DFT results

| Formula | Symmetry | Theory | Hole effective mass in the heaviest direction [m_0] | VB1–VB2 splitting at the VBM [eV] | Closest approach in energy of the next band to the lowest conduction band in the vicinity of the CBM [eV] | Smallest separation ΔE_min to the next band for near-edge hole states [eV] |
|---|---|---|---|---|---|---|
| disodium hexachlorostannate | P3̄1m, trigonal | r2SCAN+rVV10 | 16.96 | 0.18 | 4.12 | 0.00 |